DFT results

* PdPb2 (I4/mcm, No. 140): DFT-r2SCAN formation enthalpy -0.23 eV per atom